DFT results

With DFT-r2SCAN, we obtain for antisite C on the Si sublattice adjacent to a Si vacancy defect in 4H-carborundum (hexagonal–hexagonal Si site pair, spin magnetic moment per defect of 1 μB at charge +1 and 0 μB at charge 0) (remark: the same atoms are lower as another defect; may be a broken-symmetry spin state; the spin is unsure; such energies were too low in their lab check) a classical (Franck-Condon) emission energy for radiative electron capture at charge +1 of 2.10 eV and a vertical photoionization energy for hole emission from charge state +1 of 0.51 eV.
With rev-vdW-DF2, we obtain for an ordered monolayer of the phosphonic acid C6H6F9O3P (R-PO(OH)2 → RPO3H* + ½ H2, R = 1H,1H,2H,2H-perfluorohexyl) on adsorbate-free Pt(111) surface (packing density 3.75 molecules/nm², 1 per supercell) (remark: this kind of calculation missed its lab check; such changes were mostly too negative) a coating-induced work function change of 0.01 eV.
With r2SCAN molecular dynamics, we obtain for the recoil ejection of SiO3 from the surface of (10-10) facet of β-Si3N4, bare before replacement of 2 N by 3 O at 6.0 nm⁻² (outward kick normal to the surface on all of SiO3 including shared ligands, 1 Si-O and 3 O-Si bonds to the surface, Si 2.42 Å below the highest atom, A = 1.32 nm², T = 0 K) (remark: not checked against measurements) an estimated outward kinetic energy Ek retained by SiO after ejection by a recoil of 29.67 eV of 0.40 eV.
With PBEsol ΔSCF on r2SCAN+rVV10 geometries, we obtain for a C atom (bonded to 4 F) of intact adsorbed CF4 on fluorinated m-HfO2(001) with 7.6 bridging F/nm² (coverage = 0.95/nm2) (remark: its lab check passed, but had no case like this; one of several forms of this termination; the surface is metastable, as it has a lower form) a C 1s BE (vs. E_vac of the adsorbate-free surface, one-point calibration to experiment) of 300.99 eV.
With r2SCAN molecular dynamics, we obtain for the recoil ejection of SiF3 from the surface of Si(110), with one H on each top Si atom, then modified (added HF: 4.8 per nm²) (kick along the outward normal to the group SiF3 as a whole, which has 1 Si-Si bond to the surface and whose Si lies 1.43 Å below the highest atom, 1.25 nm² cell at 0 K, one trajectory after a recoil of 5.905 eV) a ΔPE at 14.8 fs of 0.54 eV, a ΔPE at 29.8 fs of 1.33 eV, a ΔPE at 46.3 fs of 2.13 eV, a ΔPE at 65.8 fs of 2.90 eV, a ΔPE at 91.3 fs of 3.80 eV and a ΔPE at 125.8 fs of 4.70 eV.
Calculations on the reaction La-O-H* + SiH(NMe2)3 → La-O-SiH(NMe2)2* + HNMe2 (next cycle's ligand exchange; following O-H* + LaCp3 → O-La(C5H5)2* + CpH and then O-La(C5H5)2* + H2O → O-La(C5H5)(OH)* + CpH and then O-La(C5H5)(OH)* + H2O → O-La(OH)2* + CpH; the grafted La is bonded to two O and two OH of the surface) on hydroxylated α-cristobalite SiO2(101) (single silanols, 4.9 OH/nm²) (computational cell spanning 1.63 nm^2) with rev-vdW-DF2//r2SCAN+rVV10 (remark: r2SCAN+rVV10 missed its lab check on barriers; a higher saddle may lie on the way; the reference surface relaxed to a lower form; the starting fragment isn't quite the equation's) yield an E(TS) − E(adsorbed reactants) of 0.51 eV and a TS energy relative to isolated reactants of -0.83 eV.
With PBE0-D3(BJ)//ωB97X-D3(BJ), we obtain for WO2(NH2)Cl + NH3 → WO2(NH2)2 + HCl (gas-phase protonolysis) (remark: the same calculation in ωB97M-V missed its lab check on activation energies; the saddle lies below the separated products) an enthalpy of activation at 298 K (singlet pathway, from separated reactants) of 46.5 kJ mol⁻¹.
Calculations on substitutional Tc on the Ga site in β-gallia (charge +1, spin 3/2, on the Ga site with 6 O at a mean 2.00 Å, about Cs symmetry, nucleus: Ga with 6 O at 1.91 to 2.13 Å, 3.14 Å from the atom with the most spin, mean of 2 alike) with PBEsol on HSE06 geometries yield a ⁶⁹Ga nuclear quadrupole coupling eQV_zz/h of 11.1 MHz and a spin-up minus spin-down electron count in the atom's Voronoi cell of 0.008 electrons.
With ωB97M-V//ωB97X-D3(BJ), we obtain for gaseous MnCp(CO)(PF3)⁺ (quartet, cation of: carbonyl(cyclopentadienyl)(trifluorophosphine)manganese) (remark: a ground state's spin is unsure) a relative electronic energy of the sextet (quartet = 0) of 0.14 eV.
With DFT-r2SCAN, we obtain for W on Hf's site next to interstitial H in HfZrO4 [Pc] (net spin 1 μB at charge -2 and 0 μB at charge -3, in a metastable form at charge -3) (remark: such barriers missed their lab check, and real ones can be far lower) a classical barrier to electron trapping by the defect in charge state -2, from configuration-coordinate curves of 0.15 eV and a Marcus barrier for electron capture in charge state -2 of 0.15 eV.
With harmonic transition-state theory on rev-vdW-DF2, we obtain for the reaction Zr(C2H5)Br3* + H* → ZrBr3* + C2H6* on Al-terminated D023-ZrAl3(110) (remark: this method missed its lab check on barriers) a 200 °C forward rate constant per site at unit coverages, log10(k/s⁻¹) of 4.8, a 300 °C forward rate constant per site at unit coverages, log10(k/s⁻¹) of 6.4, a 400 °C forward rate constant per site at unit coverages, log10(k/s⁻¹) of 7.5 and a log₁₀(k_−1/s⁻¹), reverse step, per site with θ = 1 for each reacting adsorbate, T = 300 °C of 6.4.
With DFT-HSE06, we obtain for substitutional Pb on the Cd site in zinc-blende cadmium(II) sulfide [F-43m, cubic] a zero-phonon energy for electron capture at a centre of charge +1 of 1.22 eV, a relaxation energy for electron capture in charge state +1 of 0.51 eV, a mean energy of the phonons coupled to electron capture by a center of charge +1 of 34 meV, a HR factor S, lower limit (e⁻ capture, charge state +1) of 14.9, a classical ΔEb for nonradiative electron capture at charge +1 of 0.25 eV and a photoluminescence peak energy for radiative recombination of a conduction-band electron with the defect in charge state +1 of 0.71 eV.